DFT results

Calculations on the reaction Si-N + HBr → Si-Br + H-N of one molecule with one Si-N bond in amorphous SiOCN with 11% H (modelled as Si40O40N18C10H14) (at one 1.78 Å bond picked as typical, with the attacked Si bonded to 1 O, 2 N and 1 C, and the leaving N to 3 Si at angles of 109° and 126° to the bond) with transition-state theory on r²SCAN+rVV10 (remark: not checked against measurements; the glass is a bond-switching model; may be several orders of magnitude too high; the attacked bond doesn't fully break; no tunnelling or back reaction) yield a log10 of the rate constant in s⁻¹ from the pre-reaction complex at 25 °C of -20.1 and a base-10 logarithm of the per-bond reaction rate in s⁻¹ under equilibrium with the gas phase (p = 1 bar, T = 25 °C) of -20.1.